[r2SCAN+U] BiNi2InO6 (#146): electron DOS mass mde = 0.26 m_e, NC (300 K) = 3.3e+18 cm⁻³, splitting between the lowest CB and the next like-spin CB = 3.57 eV, energy separation to the opposite-spin conduction band minimum = 0.02 eV, mh* = 5.0 m_e, density-of-states mass md* for holes = 11 m_e
[r2SCAN+rVV10] Rb3Na2Cl3F2 (#139): electron DOS mass mde = 0.47 m_e, NC (300 K) = 8e+18 cm⁻³, energy separation to the next conduction band = 1.00 eV, mh* = 2.7 m_e, density-of-states mass md* for holes = 6.3 m_e, effective valence band density of states (300 K) = 4e+20 cm⁻³
[DFT-r2SCAN] ZnPtTeO6 (#102): electron DOS mass mde = 0.48 m_e, NC (300 K) = 8.4e+18 cm⁻³, energy separation to the next conduction band = 0.40 eV, mh* = 5.0 m_e, density-of-states mass md* for holes = 5.9 m_e, effective valence band density of states (300 K) = 3.6e+20 cm⁻³
[DFT-r2SCAN] LiTaSiO5 (#14): electron DOS mass mde = 3.4 m_e, NC (300 K) = 1.6e+20 cm⁻³, energy separation to the next conduction band = 0.00 eV, mh* = 3.1 m_e, density-of-states mass md* for holes = 7.0 m_e, effective valence band density of states (300 K) = 4.6e+20 cm⁻³
[r2SCAN+U] Mg3Ni5O8 (#166): electron DOS mass mde = 2.8 m_e, NC (300 K) = 1.2e+20 cm⁻³, splitting between the lowest CB and the next like-spin CB = 0.17 eV, energy separation to the opposite-spin conduction band minimum = 0.02 eV, mh* = 1.9 m_e, density-of-states mass md* for holes = 1.4 m_e
[DFT-r2SCAN] RbTaWO6 (Imma): electron DOS mass mde = 2.1 m_e, NC (300 K) = 7.5e+19 cm⁻³, energy separation to the next conduction band = 0.05 eV, mh* = 2.2 m_e, density-of-states mass md* for holes = 6.2 m_e, effective valence band density of states (300 K) = 3.9e+20 cm⁻³
[DFT-r2SCAN] TlHSeO3 (#2): electron DOS mass mde = 1.1 m_e, NC (300 K) = 2.9e+19 cm⁻³, energy separation to the next conduction band = 0.53 eV, mh* = 1.8 m_e, density-of-states mass md* for holes = 2.5 m_e, effective valence band density of states (300 K) = 9.8e+19 cm⁻³
[r2SCAN+U] MnTi2(PO4)3 (#167): electron DOS mass mde = 11 m_e, NC (300 K) = 9.7e+20 cm⁻³, splitting between the lowest CB and the next like-spin CB = 0.00 eV, energy separation to the opposite-spin conduction band minimum = 1.25 eV, mh* = 4.4 m_e, density-of-states mass md* for holes = 4.6 m_e
[r2SCAN+rVV10] C14H13NO4 (#7): electron DOS mass mde = 12 m_e, NC (300 K) = 9.9e+20 cm⁻³, energy separation to the next conduction band = 0.00 eV, mh* = 4.9 m_e, density-of-states mass md* for holes = 4.5 m_e, effective valence band density of states (300 K) = 2.4e+20 cm⁻³
[r2SCAN+U] NaFe(SeO4)2 (C2/m): electron DOS mass mde = 12 m_e, NC (300 K) = 1.1e+21 cm⁻³, splitting between the lowest CB and the next like-spin CB = 0.12 eV, mh* = 3.1 m_e, density-of-states mass md* for holes = 4.4 m_e, effective valence band density of states (300 K) = 2.3e+20 cm⁻³
[DFT-r2SCAN] Cs2LiRh3F12 (#166): electron DOS mass mde = 14 m_e, NC (300 K) = 1.4e+21 cm⁻³, energy separation to the next conduction band = 0.00 eV, mh* = 11 m_e, density-of-states mass md* for holes = 13 m_e, effective valence band density of states (300 K) = 1.1e+21 cm⁻³
[r2SCAN+rVV10] PbSnPoSe (R3m): electron DOS mass mde = 0.29 m_e, NC (300 K) = 3.9e+18 cm⁻³, energy separation to the next conduction band = 0.96 eV, mh* = 0.11 m_e, density-of-states mass md* for holes = 0.22 m_e, effective valence band density of states (300 K) = 2.6e+18 cm⁻³
[r2SCAN+rVV10] C7H5KO5S (#2): electron DOS mass mde = 7.0 m_e, NC (300 K) = 4.7e+20 cm⁻³, energy separation to the next conduction band = 0.04 eV, mh* = 7.7 m_e, density-of-states mass md* for holes = 7.8 m_e, effective valence band density of states (300 K) = 5.5e+20 cm⁻³
[r2SCAN+rVV10] Zn2Sn2Sb3As (#5): electron DOS mass mde = 0.024 m_e, NC (300 K) = 9.4e+16 cm⁻³, energy separation to the next conduction band = 0.73 eV, mh* = 0.24 m_e, density-of-states mass md* for holes = 0.48 m_e, effective valence band density of states (300 K) = 8.4e+18 cm⁻³
[r2SCAN+rVV10] C10H8CdClN3O2 (#2): electron DOS mass mde = 3.5 m_e, NC (300 K) = 1.7e+20 cm⁻³, energy separation to the next conduction band = 0.34 eV, mh* = 3.3 m_e, density-of-states mass md* for holes = 3.3 m_e, effective valence band density of states (300 K) = 1.5e+20 cm⁻³
[r2SCAN+rVV10] C12H12Br2N8 (#15): electron DOS mass mde = 9.5 m_e, NC (300 K) = 7.4e+20 cm⁻³, energy separation to the next conduction band = 0.00 eV, mh* = 2.4 m_e, density-of-states mass md* for holes = 2.3 m_e, effective valence band density of states (300 K) = 8.7e+19 cm⁻³